We ran MS1 on CdS3Zn2 in Cmc2_1, #36 and found that its formation energy is -0.74 eV/atom.

We ran HSE06 on the (100) surface of AgFSrTe in P4/nmm, #129 (slab thickness = 10.7 Å) and found that its theoretical band gap is 1.37 eV.

When Mo3Nb3Pt4W6 in Fmm2, #42 is calculated with PBEsol, the volume is 15.6 Å³/atom.

We ran HSE06 on the (11-20) surface of KS2Ti in R3m, #160 (slab thickness = 7.1 Å) and found that its theoretical band gap is 0.99 eV.

We ran r²SCAN on the (010) surface of Nb2AsP in Imm2 (5.1 Å film) and found that its density of states within about 0.2 eV of the Fermi level is 0.822 states/eV per atom.

When CuS (cupric sulfide) in F-43m, #216 is calculated with HSE06, the density of states within about 0.4 eV of the Fermi level is 0.590 states/eV per atom.

We ran PBEsol on an Os atom occupying a Fe lattice site in epsilon-iron monosilicide (1 out of 16) and found that its substitution energy is 0.66 eV.

When Ga4PdSr2Zn3 in C222, #21 is calculated with AM05, the density of states within about 0.4 eV of the Fermi level is 0.408 states/eV per atom.

We ran MACE-MPA-0 (machine-learned potential) on Fe8Co4Si3Ge in P-43m and found that its transverse speed of sound in a polycrystal is 3.484 km/s and its elastic Debye temperature is 517.4 K.

We ran HISS+SOC on BiCPbSc4 in Cmcm, #63 and found that its density of states within about 0.4 eV of the Fermi level is 0.528 states/eV per atom.

We ran HSE06 on a Pd atom occupying a Cd lattice site in CdAs2 (cadmium diarsenide) in I4_122, #98 (1 out of 16) and found that its substitution energy is 0.74 eV.

We ran HISS on the (101) surface of Au4NiY5 in P4/mmm, #123 (slab thickness = 6.9 Å) and found that its density of states within about 0.2 eV of the Fermi level is 0.516 states/eV per atom.

We ran r2SCAN+D3(BJ) on a neutral vacancy on the Hf sublattice in HfTe4Ti in P-3m1, #164 (36-atom host supercell) and found that its mean outward shift of the defect site's first shell of neighbours is -0.073 Å and its largest shift of a host atom is 0.102 Å.

We ran HISS on the (100) surface of Ge2ScY2 in P4/mbm, #127 (slab thickness = 3.6 Å) (remark: doubtful: it includes the strain energy of another functional's geometry) and found that its surface energy is 1.64 J/m2.

When the (100) surface of TaV5C4 in C2/m (6.1 Å film) is calculated with r2SCAN+SOC (remark: doubtful: it includes the strain energy of another functional's geometry), the surface energy is 2.47 J/m2.

When CoNiRu2Si4Sr4 in I-42m, #121 is calculated with HSE06, the formation energy is -0.54 eV/atom.

We ran rev-vdW-DF2 on the (110) surface of IrRhZnGa in F-43m (8.5 Å film) (remark: doubtful: it includes the strain energy of another functional's geometry) and found that its surface energy is 1.96 J/m2.

We ran LDA on the (010) surface of CdMgSe2 in Cm, #8 (slab thickness = 10.6 Å) and found that its ionization energy is 6.13 eV.

We ran optB88-vdW on a Sc atom occupying a Zr lattice site in Zn3Zr in P6_3/mmc, #194 (1 out of 6) (remark: doubtful: it includes the strain energy of another functional's geometry) and found that its substitution energy is -0.20 eV.

We ran MS0 on the (0001) surface of CoRu3 in P6_3/mmc, #194 (slab thickness = 4.2 Å) (remark: doubtful: it includes the strain energy of another functional's geometry) and found that its surface energy is 2.62 J/m2.

When a Se atom occupying a Br lattice site (site 1 of 3) in MoBr4 (molybdenum(IV) bromide) in C2/m, #12 (1 out of 24) is calculated with r²SCAN, the net spin moment of the cell is 5 μB and the largest spin moment on one atom is 0.821 μB.

We ran HSE06 on a Ta atom occupying a Hf lattice site (site 3 of 3) in C7Hf5Ti2 in P-1, #2 (1 out of 10) and found that its substitution energy is 0.06 eV.

We ran r²SCAN on As substituting for Se (site 3 of 3) in Zr2TiSe3Te3 in P3m1 (1 in 12) (remark: doubtful: it includes the strain energy of another functional's geometry) and found that its substitution energy is 1.95 eV.

We ran PBEsol on the (100) surface of IrNiTaZn in I-4m2, #119 (slab thickness = 7.8 Å) and found that its surface energy is 2.62 J/m2.